Computed values

Q: What does LDA give for BaSrZrSnO6 (F-43m) ((001) biaxial strain, ε = -2%)?
A: The calculated smallest direct gap is 4.729 eV.

Q: What does PBEsol give for palladium nickel germanide (PdNiGe) (P4/nmm)?
A: The energy of formation is -0.51 eV per atom.

Task: estimate the optB88-vdW result for TaSi2C2Sn (Imm2).
Answer: density of states within about 0.2 eV of the Fermi level 0.406 states/eV per atom

Q: What does HSE06 give for ordered Sn0.5Si0.25Ge0.25O2 (Pmmm)?
A: The calculated band gap is 2.95 eV.

Task: estimate the MACE-MPA-0 (machine-learned potential) result for Sn2SbNbO6 (Amm2) (remark: without LO-TO splitting).
Answer: top optical phonon 713 cm⁻¹

Task: estimate the LDA result for SnAs2Te4 (I-4m2).
Answer: density of states within about 0.2 eV of the Fermi level 0.604 states/eV per atom

Task: estimate the PET-MAD-S 1.6 (machine-learned potential) result for Si8CGe7 (C2).
Answer: bulk modulus 89 GPa

Q: What does PBEsol give for BeVMn intermetallic (Ama2) (+1.5% biaxial strain in (001), no Poisson relaxation)?
A: The density of states within about 0.4 eV of the Fermi level is 0.876 states/eV per atom and the mean in-plane stress, positive in tension is 7.189 GPa.

Q: What does PET-OMat-S (machine-learned potential) give for potassium palladium oxide (KPd2O3) (R-3m) ((0001) biaxial strain, ε = -1%)?
A: The energy relative to the unstrained cell is 1.672 meV/atom and the mean in-plane stress, positive in tension is -1.559 GPa.

Task: estimate the SevenNet-0 (machine-learned potential) result for ordered Hf0.5Zr0.5WNb (Imm2).
Answer: bulk modulus 173 GPa

Q: What does PBE give for CoNiAl2 intermetallic (P4/mmm) (+3% shear deformation between [100] and [001])?
A: The density of states within about 0.2 eV of the Fermi level is 0.461 states/eV per atom, the mean Fermi velocity is 4.855 10⁵ m/s, the spin polarisation near the Fermi level is 19.35 %, the largest spin moment on one atom is 0.522 μB, the energy relative to the unstrained cell is 4.227 meV/atom and the shear stress is 3.771 GPa.

Task: estimate the PBE result for Ga3B2P5 (R3m).
Answer: mean electron mass 0.35 electron masses

Task: estimate the MACE-MPA-0 (machine-learned potential) result for Ge2CTe6 (C222) (remark: without LO-TO splitting).
Answer: top optical phonon 399 cm⁻¹

Q: What does r²SCANh give for InGa5As3Bi3 (P3m1)?
A: The calculated smallest direct gap is 0.303 eV.

In experiments on PbSnS2 (Pnma), the optical gap is 1.05 eV.
Task: estimate the GW (G0W0@PBEsol) result for lead tin sulfide (PbSnS2) (C2/m) (remark: doubtful: the step to a band edge, which was taken from another method's bands, may not hold here).
Answer: calculated band gap 0.00 eV

Q: What does PBE give for SnNaTeSe (R3m) (pressurized to 8 GPa)?
A: The calculated band gap is 0.00 eV.

Task: estimate the SevenNet-l3i5 (machine-learned potential) result for ordered Ca0.5Sr0.5PbO3 (P4/mmm).
Answer: energy of formation -1.53 eV per atom

Q: What does HSE06@PBE give for ordered In0.75Ga0.25Se (P3m1) (uniaxial strain ∥ [1-100]: +1.5%)?
A: The calculated band gap is 0.84 eV.

Q: What does r2SCAN give for FeNi5 intermetallic (P-3m1)?
A: The net moment is 1.07 μB per atom.

Q: What does r2SCAN give for HfSi5N8 (R-3m) (at the lattice parameters of GeSi5N8)?
A: The calculated smallest direct gap is 2.345 eV.

Task: estimate the LDA result for ZB GaAs (uniaxial strain ∥ [110]: +1.5%).
Answer: lowest optical phonon at the zone centre (negative if imaginary) 268.2 cm⁻¹

Task: estimate the PBE result for HfCoGa5 (P4/mmm).
Answer: energy of formation -0.35 eV per atom

Q: What does SCAN give for lanthanum yttrium oxide (La3YO6) (Pm)?
A: The mean electron mass is 1.26 electron masses.

Task: estimate the HSE06@PBE result for Sn3Ge3Si6N16 (P1).
Answer: calculated smallest direct gap 4.086 eV